Crystal & Case & Method & Wiberg bond index (WBI) for the incipient Sn–F bond \\
\hline
second transition state in the aqueous cleavage of the Sn-O bond of Sn(CH3)(OH)2-OSn(OH)2CH3 (a cluster model of a tin-oxo resist) by HF2⁻ with NH4⁺ & 3 further explicit waters, etchant at 1 mol/L, its parts already together, a path on which the metal first binds the new group; at this point: Sn-F forms & ωB97M-V/SMD//B3LYP-D4 & 0.07 \\